Compound & Space group & Theory & Enthalpy of formation [eV/atom] \\
\hline
Y4PdAl3 & Pmm2 & GGA-PBEsol & -0.5 \\